Calculated properties

Ta1 W3 [Immm], +1% biaxial strain in the (001) plane
functional: PET-OMAD-S (machine-learned potential)
remark: without LO-TO splitting
highest optical phonon frequency at Γ: 206 cm⁻¹

Ag1 Ni1 Sc1 Sn1 [F-43m]
functional: vdW-DF3-opt1
density of states N(E) averaged over approximately E<sub>F</sub> ± 0.2 eV: 0.425 states/eV per atom
mean Fermi velocity ⟨v<sub>F</sub>⟩: 4.562 10⁵ m/s

chalcopyrite ZnSnSb<sub>2</sub>, -2% uniaxial strain along [110]
functional: r²SCAN
minimum optical phonon frequency ω<sub>min</sub> at the Γ point (imaginary modes negative): 48.29 cm⁻¹

Si1 Te2 [Ibam], +1.5% biaxial strain in the (001) plane, other dimensions held
functional: vdW-DF-cx
minimum optical phonon frequency ω<sub>min</sub> at the Γ point (imaginary modes negative): 48.92 cm⁻¹

In2PBi [P3m1]
functional: r²SCAN
ρ: 6.146 g/cm3
nearest-neighbor distance averaged over all atoms: 2.690 Å
lattice constant a: 4.451 Å
lattice parameter c: 22.19 Å
average Bi-site bond length (4 nearest neighbors): 2.851 Å

Br6 Ca2 Pb1 [C2/m], -1.2% biaxial strain in the (001) plane
functional: HSE06+D3(BJ)
minimum optical phonon frequency ω<sub>min</sub> at the Γ point (imaginary modes negative): 14.50 cm⁻¹

Cd1 Li1 Na1 O2 [P3m1], +3% biaxial strain in the (11-20) plane, other dimensions held
functional: r²SCAN
minimum optical phonon frequency ω<sub>min</sub> at the Γ point (imaginary modes negative): 112.5 cm⁻¹
one-third of the trace of the high-frequency dielectric tensor: 3.911
direction-averaged n(0): 1.978

Ag4 Ba1 Sr1 [Immm]
functional: PET-OMat-S (machine-learned potential)
G<sub>VRH</sub>: 13.85 GPa
Hill Young's modulus E<sub>H</sub>: 36.42 GPa
Poisson's ratio ν<sub>H</sub> in the Hill approximation: 0.315
isotropic aggregate V<sub>P</sub>: 2.865 km/s
polycrystalline transverse sound velocity: 1.490 km/s
Debye temperature from elastic wave velocities: 161.4 K

As1 Cl5 Rb2 [I4mm]
functional: MACE-MPA-0 (machine-learned potential)
ΔH<sub>f</sub>: -1.49 eV per atom

Mg1 Na2 Se4 Zr1 [P2/m], +1% biaxial strain in the (010) plane
functional: MACE-MPA-0 (machine-learned potential)
average volume per atom: 24.0 Å³/atom

Cu1 Ga2 Zr1 [P4/mmm], at 1.5 GPa
functional: r²SCAN
lattice constant a: 4.010 Å
lattice parameter c: 3.931 Å
ρ: 7.730 g/cm3
nearest-neighbor distance averaged over all atoms: 2.808 Å
average Cu-site bond length (12 nearest neighbors): 2.817 Å

Br2 Li1 Tl1 [Cmcm]
functional: LDA
ΔH<sub>f</sub>: -1.35 eV per atom

Mn1 V2 [I4/mmm]
functional: r²SCAN
average volume per atom: 12.1 Å³/atom

Cd1 Hg1 S4 Zn2 [I-42m]
functional: r²SCAN
static dielectric constant κ: 11.2

As1 In1 N1 Sb1 [R3m], on the lattice of InGaNAs
functional: vdW-DF-C09
density of states N(E) averaged over approximately E<sub>F</sub> ± 0.2 eV: 0.349 states/eV per atom

Nb1 O6 Sc1 Sr2 [Fm-3m], on the lattice of Ba2ScNbO6
functional: HSE06+BSE
lowest direct exciton binding energy: 0.541 eV
refractive index at 589 nm including excitonic effects: 2.286